Simulation summary

crystal; space group; case; observed; theory; result
Ga7 Pt3; Im-3m, cubic; -; a = 8.799 Å (Ir3Sn7 type (D8f)); r2SCAN meta-GGA; "theoretical density 10.47 g/cm³; average nearest-neighbor distance 2.580 Å; a-axis lattice constant 8.798 Å; mean first-shell distance ⟨R⟩ for the Ga site 2.681 Å"
Co3 Mn5 N2; Pmm2, orthorhombic; [010]–[100] shear strain: +1.2%; -; PET-OMat-S (machine-learned potential); "strain-induced change in total energy 0.300 meV/atom; stress in shear 0.763 GPa"
O8 Si3 Sn1; P2/m, monoclinic; +1.5% strain along the [001] axis, no transverse cell relaxation; -; vdW-DF; electron band mass 0.46 m0
MoS2; -; sheet; -; DFT (PBEsol); "a-axis lattice constant 3.140 Å; average nearest-neighbor distance 2.391 Å; thickness d from the bottommost to the topmost atom 3.117 Å"